Calculated properties

Calculations on NiAl2S4 (P-3m1) with r2SCAN+rVV10 yield a shear modulus of 26 GPa and a Young's modulus of 65 GPa.
With r2SCAN+rVV10, we obtain for NaIr4GaAl2Ge (P4/nmm) a shear modulus of 60 GPa and a Young's modulus of 154 GPa.
Calculations on Fe7Co11 (Cmmm) with r2SCAN yield a shear modulus of 113 GPa and a Young's modulus of 286 GPa.
Calculations on KSr2Hf2TiON5 (P4/nmm) with r2SCAN yield a shear modulus of 43 GPa and a Young's modulus of 114 GPa.
Calculations on Zn11SnTe8Se4 (P1) with r2SCAN yield a shear modulus of 20 GPa and a Young's modulus of 53 GPa.
With r2SCAN, we obtain for Ag3F2 (P6_3/mmc) a shear modulus of 18 GPa and a Young's modulus of 52 GPa.
Calculations on BaThNb4Si4C2 (P4/mmm) with r2SCAN yield a shear modulus of 89 GPa and a Young's modulus of 219 GPa.
With r2SCAN+rVV10, we obtain for BaSrSi2N4 (Cmc2_1) a shear modulus of 37 GPa and a Young's modulus of 99 GPa.
With r2SCAN, we obtain for antiperovskite Co3ZnN a shear modulus of 109 GPa and a Young's modulus of 280 GPa.
Calculations on Rb2SrTi2O6 (I4/mmm) with r2SCAN yield a shear modulus of 37 GPa and a Young's modulus of 97 GPa.
With r2SCAN, we obtain for CuAlF6 (R-3) a shear modulus of 59 GPa and a Young's modulus of 131 GPa.
Calculations on Ba3HfO5 (I4/mcm) with r2SCAN yield a shear modulus of 34 GPa and a Young's modulus of 86 GPa.